Simulation summary

Formula, Space group, System, Theory, Remark, Result
Co2TlSe2, I4/mmm, -, r²SCAN, doubtful: it relaxed to a cell whose proportions differ from the given one's by over 8%, calculated band gap 0.00 eV
yttrium zirconium nitride (YZrN2), R-3m, -, PET-OMAD-S (machine-learned potential), -, G_VRH 142.2 GPa; VRH Young's modulus 341.9 GPa; elastic stiffness constant C11 372.9 GPa; elastic stiffness constant C12 89.94 GPa; elastic stiffness constant C13 111.2 GPa; elastic stiffness constant C33 350.4 GPa
cesium yttrium zinc selenide (CsYZnSe3), Cmcm, "Bi-for-Se substitution (4-fold site), 1/18 substitution", r2SCAN+D3(BJ)-ATM, doubtful: it includes the strain energy of another functional's geometry, ΔE_sub 3.55 eV
hafnium tungsten iridium oxide (Hf2WIrO8), Cmm2, "neutral Hf vacancy defect (site 1 of 2), 24-atom host supercell, chemical potentials taken from the elemental phases", r²SCAN, doubtful, E_form 9.35 eV
ZnCuP2O7, C2, "N-for-O substitution (site 1 of 4), 1/28 substitution", HSE, doubtful: it includes the strain energy of another functional's geometry, ΔE_sub 4.69 eV
Nb-Mn-Rh compound Nb2Mn3Rh, P6_3/mmc, "neutral Mn vacancy defect, 36-atom host supercell, chemical potentials taken from the elemental phases", PET-OMat-S (machine-learned potential), -, E_form 1.99 eV
TaSnS2Se2, P-3m1, "neutral Ta vacancy, 24-atom cell, from the pure elements", optB88-vdW, doubtful: it includes the strain energy of another functional's geometry, E_form 2.91 eV
tin titanium oxide (Sn2TiO4), P4_2/mbc, "Ir-for-Sn substitution, 1/8 substitution", LDA, -, net spin magnetization integrated over the cell 1 μ_B; maximum atom-resolved spin moment 0.639 μ_B
GeSi13, R3, "neutral H interstitial, 28-atom host supercell, Si-rich regime", PET-OMAD-S (machine-learned potential), -, E_form 1.24 eV
Ir-Cu-Al compound Ir2Cu3Al3, P3m1, "neutral Ir vacancy defect (next to 4 Al and 7 Cu), 32-atom supercell", GGA-PBEsol, -, D(E) averaged from about 0.4 eV below to about 0.4 eV above EF 0.396 states/eV per atom
scheelite-type hafnium germanate, -, -, r2SCAN+SOC, -, calculated largest eigenvalue gap in the neighborhood of the Fermi level 4.973 eV; calculated E_LUMO − E_HOMO 4.973 eV
copper iron iodide (CuFeI4), C2, -, r²SCAN, -, maximum atom-resolved spin moment 3.554 μ_B